DFT results

Ni2Sb3P (Pm) / r2SCAN / energy of formation -0.18 eV per atom
Ba2Sr(O2)3 (Immm) / r²SCAN+rVV10 / volume 15.4 Å³ per atom
protonated cadmium-substituted AlPO4 with the CHA topology / our DFT code (PBE-D3) / binding of NH3 140 kJ/mol / binding of H2O 77.6 kJ/mol / binding of PH3 85.6 kJ/mol / largest sphere that passes 3.0 Å
1e15 cm⁻³ doped Al3InP4 of thickness 1.15 µm / VASP (PBE) / breakdown voltage 69.3 V / electrons' ionisation threshold 2.89 eV / electrons' drift velocity at breakdown 0.687 10⁷ cm/s
Hg2CdF6 (I4/mmm) / r²SCAN+rVV10 / volume 13.6 Å³ per atom
rhombohedral perovskite CsGeBr3 / r²SCAN+rVV10 / density 4.24 g/cm³ / cohesive energy 3.10 eV/atom
Be6Te4I3Br (I-42d) / HSE06 / calculated least direct gap 3.45 eV
Ti3Pt11H2 (C222), (010) surface, another cut / r2SCAN / work function 5.17 eV
Pb3Mg4TiO12 (P1) / r²SCAN+rVV10 / calculated band gap 1.85 eV
30 nm of Ge with 4×10²⁰ cm⁻³ Ga on 1×10¹⁶ cm⁻³ Sb, after 6 s at 780 °C / VASP (PBE) / active dopant at the surface 33.6 10¹⁹ cm⁻³
AlMoReO8 (P-1) / NEVPT2 / energy of Cr³⁺'s ⁴T2 band 1.88 eV / energy of Cr³⁺'s ⁴T1(F) band 2.94 eV
TlPb2Cl2F5 (C2/m) / r²SCAN+rVV10 / density 7.28 g/cm³ / energy above competing phases 175 meV/atom / cohesive energy 3.47 eV/atom
ZrMoRu2As2 (101) surface (P21/m) / PET-MAD / adsorption energy of whole N2 by a learned potential, which relaxed the structures -1.26 eV
GaInAsSb under −2% strain / PBEsol / energy above the binaries 62.0 meV per atom
Pd/Ru(0001) surface strained by −1% / our DFT code (PBE) / d-band centre -2.39 eV / lowest exchange energy with the second layer 0.95 eV / height of OH above the scaling line -0.09 eV / overpotential of oxygen reduction 0.921 V
Pt6B2Bi (01-12) surface (R-3m) / learned potential, on a structure that it relaxed and DFT didn't / adsorption energy of C by a learned potential, which relaxed the structure 2.80 eV / adsorption energy of CH3 by a learned potential, which relaxed the structure 0.49 eV / adsorption energy of C less that of CH3 by a learned potential, which relaxed the structure 2.31 eV